* SrSbS$_2$I [P2$_1$/m], (110)-oriented surface, 16.8-Å-thick slab: HSE (remark: doubtful: the cells may differ in a second way, such as a distortion that only some of them made, so their differences needn't come from the stated change) surface energy per unit area 0.10 J/m2
* Nb$_4$CrSi$_3$ [I4/mcm], (101)-oriented surface, 10.9-Å-thick slab: GGA-PBEsol surface energy per unit area 2.61 J/m2
* MgCd$_3$ZnTe$_5$ [R3m], (11$\bar{2}$0)-oriented surface, 9.0-Å-thick slab: r²SCAN surface energy per unit area 0.28 J/m2
* MgHfAs$_2$ [R$\bar{3}$m], (11$\bar{2}$0)-oriented surface, 7.6-Å-thick slab: SevenNet-l3i5 (machine-learned potential) surface energy per unit area 0.88 J/m2
* Mg2ZnO3 [Cmc21], (100) surface, 9.8 Å film: DFT-LDA surface energy per unit area 1.70 J/m2
* Mg$_5$In [Amm2], (100)-oriented surface, 6.5-Å-thick slab: r2SCAN+SOC (remark: doubtful: it includes the strain energy of another functional's geometry) surface energy per unit area 0.76 J/m2
* CaAg$_2$S$_2$ [P$\bar{3}$m1], (11$\bar{2}$0)-oriented surface, 4.1-Å-thick slab: HISS (remark: doubtful: it includes the strain energy of another functional's geometry) surface energy per unit area 0.57 J/m2
* ZnVO3 [P-1], (001) surface, 5.0 Å film: PET-OMat-S (machine-learned potential) surface energy per unit area 0.43 J/m2